First-principles data

According to DFT-PBEsol, Al₃CoSc₃Ge₂ (#189) (remark: without LO-TO splitting) has a highest phonon wavenumber at q = 0 (without LO–TO splitting) of 387 cm^-1.

According to optB88-vdW, L12 Ru₃Nb (under biaxial strain of -2.4% in the (111) plane) (remark: without LO-TO splitting) has a highest phonon wavenumber at q = 0 (without LO–TO splitting) of 231 cm^-1.

According to DFT-r2SCAN, AgLi₂AsS₄ (#121) ((100) biaxial strain, ε_∥ = +4.5%, ε_⊥ = 0) (remark: without LO-TO splitting) has a highest phonon wavenumber at q = 0 (without LO–TO splitting) of 373 cm^-1.

According to DFT-r2SCAN, L12 Cu₃Pd (#221) (under 3 GPa pressure) (remark: without LO-TO splitting) has a highest phonon wavenumber at q = 0 (without LO–TO splitting) of 253 cm^-1.

At the PET-OMat-S (machine-learned potential) level, SnHgPb₃S₅ (#160) (remark: without LO-TO splitting) shows a highest phonon wavenumber at q = 0 (without LO–TO splitting) of 229 cm^-1.

At the PET-OMAD-S (machine-learned potential) level, ScY₂Mg₃ (#123) (remark: without LO-TO splitting) shows a highest phonon wavenumber at q = 0 (without LO–TO splitting) of 238 cm^-1.

According to DFT-PBEsol, CdHg3SeTe3 (R3m) (remark: without LO-TO splitting) has a highest phonon wavenumber at q = 0 (without LO–TO splitting) of 168 cm^-1.

At the DFT-r2SCAN level, Li₅NBr₂ (#71) (under 12 GPa pressure) (remark: without LO-TO splitting) shows a highest phonon wavenumber at q = 0 (without LO–TO splitting) of 830 cm^-1.